First-principles data

PrCo2Ge2 (I4/mmm)
functional: r2SCAN meta-GGA
remark: 4f moments left out
total magnetic moment per atom: 0.00 μ_B/atom

NaCoF3 (Pnma)
functional: HSE06 hybrid DFT
total magnetic moment per atom: 0.00 μ_B/atom

Sr5V3O13 (P63/m)
functional: HSE06 hybrid DFT
total magnetic moment per atom: 0.00 μ_B/atom

Ag31(TeI)(SO4)8Te7 (P1, #1)
functional: r²SCANh
total magnetic moment per atom: 0.00 μ_B/atom

Ba3Nb2O8 (R-3, #148)
functional: r2SCAN meta-GGA
total magnetic moment per atom: 0.00 μ_B/atom

Fe3Pt13 (Amm2)
functional: r2SCAN meta-GGA
total magnetic moment per atom: 0.95 μ_B/atom

Cu2ThI6 (C2/m, #12)
functional: r²SCAN+rVV10
total magnetic moment per atom: 0.00 μ_B/atom

α-ThSi2-type LaGe2 (I41/amd)
functional: r2SCAN meta-GGA
total magnetic moment per atom: 0.00 μ_B/atom

rock-salt scandium monocarbide
functional: r2SCAN meta-GGA
total magnetic moment per atom: 0.00 μ_B/atom

LiPaO3 (R-3)
functional: r²SCAN+rVV10
total magnetic moment per atom: 0.00 μ_B/atom

γ-silicon nitride (Fd-3m, #227)
functional: r2SCAN meta-GGA
total magnetic moment per atom: 0.00 μ_B/atom

Zr2IrAl3 (P63/mmc, #194)
functional: r2SCAN meta-GGA
total magnetic moment per atom: 0.24 μ_B/atom

RhSn2 (I4/mcm, #140)
functional: r2SCAN meta-GGA
total magnetic moment per atom: 0.00 μ_B/atom

Zr2CdN (P63/mmc, #194)
functional: DFT (PBEsol)
total magnetic moment per atom: 0.00 μ_B/atom

In2Ti3Cl8 (R3m, #160)
functional: r²SCAN+rVV10
total magnetic moment per atom: 0.00 μ_B/atom

Tl3Si26 (P3m1, #156)
functional: r²SCAN+rVV10
total magnetic moment per atom: 0.00 μ_B/atom

PdSiO3 (R-3)
functional: r2SCAN meta-GGA
total magnetic moment per atom: 0.00 μ_B/atom

AlB4C6N2 (Amm2, #38)
functional: r2SCAN meta-GGA
total magnetic moment per atom: 0.00 μ_B/atom

Co3RuAl4 (R-3m)
functional: r2SCAN meta-GGA
total magnetic moment per atom: 0.00 μ_B/atom

V3B7 (C2/m, #12)
functional: r2SCAN meta-GGA
total magnetic moment per atom: 0.00 μ_B/atom

NaCo2As2 (I4/mmm, #139)
functional: r2SCAN meta-GGA
total magnetic moment per atom: 0.00 μ_B/atom

yttrium scandate (P63cm, #185)
functional: r2SCAN meta-GGA
total magnetic moment per atom: 0.00 μ_B/atom

TaNbC2 (P-6m2, #187)
functional: r2SCAN meta-GGA
total magnetic moment per atom: 0.00 μ_B/atom

CaUSb2 (R-3m, #166)
functional: r2SCAN meta-GGA
total magnetic moment per atom: 0.00 μ_B/atom